Sc6Mg2O(111) slab [Fm-3m, #225] by r2SCAN (remark: on (111), nearest to Mg and Sc) => E_FS(H2 dissociation, adjacent fragments, r²SCAN) -2.02 eV
Ba2CuSn3(111) slab [Fmmm, #69] by r2SCAN (remark: on (111), next to Ba, Cu and Sn) => E_FS(H2 dissociation, adjacent fragments, r²SCAN) -0.64 eV
ThPd(210) slab [Pnma, #62] by r2SCAN (remark: on (210), next to Pd and Th) => E_FS(H2 dissociation, adjacent fragments, r²SCAN) -0.81 eV
Mn6ZnGaN2 [P4/mmm], (100) surface by r2SCAN (remark: on the Mn2ZnGa side of (100), next to Mn and Zn) => E_FS(H2 dissociation, adjacent fragments, r²SCAN) -0.05 eV
D03 LaMg3(110) slab by r2SCAN (remark: on (110), next to La and Mg) => E_FS(H2 dissociation, adjacent fragments, r²SCAN) -0.93 eV